## alpha-iron, (111) surface, 4.0 Å film
PBEsol results
net magnetic moment μ: 2.66 μ_B/atom